Computed values

With r2SCAN, we obtain for NiZr$_{2}$S$_{4}$ (Cm) a volume of 19 Å³ per atom. With r2SCAN+rVV10, we obtain for Sc$_{3}$Te$_{2}$Se (C2/m) a volume of 24 Å³ per atom. Calculations on Sc$_{2}$Ta$_{2}$C$_{3}$ (C2/m) with r2SCAN yield a volume of 14 Å³ per atom. Calculations on Cd$_{3}$ZnO$_{4}$ (Pmn2$_{1}$) with HSEsol yield a volume of 15 Å³ per atom. Calculations on MgZr$_{3}$Tc$_{2}$ (Fd$\bar{3}$m) with r2SCAN yield a volume of 19 Å³ per atom. Calculations on CaGe$_{4}$O$_{9}$ (P321) with HSE06 yield a volume of 12 Å³ per atom. Calculations on Mg15HgC8 (F-43m) with r2SCANh yield a volume of 13 Å³ per atom. Calculations on Mg$_{2}$Sc$_{3}$TiS$_{8}$ (R$\bar{3}$m) with r2SCAN yield a volume of 21 Å³ per atom.